Computed values

Crystal  Space group  System  Functional  Remark  Result
hexagonal GaN  -  arsenic–iron complex (As_{N}–Fe_{Ga}), charge state +2, total spin 5/2, point group approx. Cs  DD-PBE0 on HSE06 geometries  a state with opposed spins is lower; not HSE06's ground state  net spin on all the As atoms 0.18 electrons; net spin on all the Fe atoms 3.55 electrons; net spin on all the Ga atoms 0.17 electrons; net spin on all the N atoms 1.10 electrons
cubic GaAs  -  iridium dopant on a gallium site (Ir_{Ga}), charge q = 0, electron spin 1, symmetry ≈ Cs  DD-PBE0 on HSE06 geometries  the ground state is unsure  net spin on all the As atoms 0.78 electrons; net spin on all the Ga atoms 0.39 electrons; net spin on all the Ir atoms 0.83 electrons
4H-SiC  P63mc  As on Si's site next to Si on C's site, 4H polytype, charge 0, spin 1/2, on the hexagonal site of C and the quasi-cubic site of Si, about Cs symmetry  PBEsol on HSE06 geometries  this charge is never the stable one  net spin on all the As atoms 0.13 electrons; net spin on all the C atoms 0.48 electrons; net spin on all the Si atoms 0.39 electrons